Computed values

Task: estimate the PBEsol result for Nb4CN2 (I-4m2, no. 119) (remark: without LO-TO splitting).
Answer: highest optical phonon frequency at Γ 630 cm^-1

Task: estimate the HISS result for MgHf3As4 (Pm-3m, no. 221).
Answer: incompressibility 123 GPa

Task: estimate the PBEsol result for CaLaZnNbO6 (P1, no. 1) (remark: without LO-TO splitting).
Answer: highest optical phonon frequency at Γ 755 cm^-1

Task: estimate the PBEsol result for B20 RuSi (+1.5% uniaxial deformation along [001]).
Answer: lowest zone-centre optic mode frequency (negative when imaginary) 162.5 cm^-1